{"formula": "Ga2Cu2La", "sg": "No. 129", "xc": "MACE-MPA-0 (machine-learned potential)", "formation energy per atom [eV atom⁻¹]": -0.46}
{"formula": "MgCo2RhSc4", "sg": "No. 166", "xc": "r²SCAN+rVV10", "remark": "doubtful: it includes the strain energy of another functional's geometry", "formation energy per atom [eV atom⁻¹]": -0.35}
{"formula": "Li2RuBr6", "sg": "R-3", "xc": "SevenNet-l3i5 (machine-learned potential)", "remark": "doubtful: it includes the strain energy of another functional's geometry", "formation energy per atom [eV atom⁻¹]": -0.92}
{"formula": "Al2SiSe", "sg": "No. 166", "xc": "optB86b-vdW", "remark": "doubtful: it includes the strain energy of another functional's geometry", "formation energy per atom [eV atom⁻¹]": -0.18}
{"formula": "TiV3In2C2", "sg": "P3m1", "xc": "RPA@r²SCAN", "formation energy per atom [eV atom⁻¹]": -0.48}
{"formula": "InBSbAs", "sg": "No. 25", "xc": "HSE06", "remark": "doubtful: it includes the strain energy of another functional's geometry", "formation energy per atom [eV atom⁻¹]": 0.25}
{"formula": "RhTa", "sg": "No. 65", "xc": "PET-MAD-S 1.6 (machine-learned potential)", "formation energy per atom [eV atom⁻¹]": -0.43}
{"formula": "Ga2BPAs2", "sg": "No. 44", "xc": "PET-OMAD-S (machine-learned potential)", "formation energy per atom [eV atom⁻¹]": -0.15}
{"formula": "Ga6NiCa", "sg": "No. 123", "xc": "WC", "remark": "doubtful: it includes the strain energy of another functional's geometry", "formation energy per atom [eV atom⁻¹]": -0.38}
{"formula": "Nb2VW3", "sg": "P4/mmm", "xc": "HSE06", "formation energy per atom [eV atom⁻¹]": -0.03}
{"formula": "RuIrSr", "sg": "No. 74", "xc": "GGA-PBEsol", "formation energy per atom [eV atom⁻¹]": 0.08}
{"formula": "Cu2PdMg4", "sg": "No. 166", "xc": "GGA-PBEsol", "formation energy per atom [eV atom⁻¹]": -0.21}
{"formula": "ordered AsSbSe1.5Te1.5", "sg": "No. 6", "xc": "r²SCAN", "formation energy per atom [eV atom⁻¹]": 0.05}
{"formula": "WNbHf2C4", "sg": "No. 12", "xc": "GGA-PBEsol", "formation energy per atom [eV atom⁻¹]": -0.69}
{"formula": "Pb3In4O9", "sg": "R32", "xc": "WC", "remark": "doubtful: it includes the strain energy of another functional's geometry", "formation energy per atom [eV atom⁻¹]": -1.34}
{"formula": "C17H15NS4", "sg": "P1", "xc": "HSE06+D3(BJ)", "remark": "doubtful: it includes the strain energy of another functional's geometry", "formation energy per atom [eV atom⁻¹]": 0.08}